Calculated properties

AlOsFeTa (F-43m), (221) surface plane, treated as non-magnetic
functional: r2SCAN
remark: may be polar
surface energy: 3.55 J/m2

AlGaCuRbS4 (C2/c)
functional: HSE06
theoretical least direct gap: 2.90 eV

SrCo2O4 (Pnma)
functional: r2SCAN
volume: 10.0 Å³/atom

NiLa2GeO6 (P2_1/c)
functional: r²SCAN+U
shear modulus: 81 GPa
Young's modulus: 210 GPa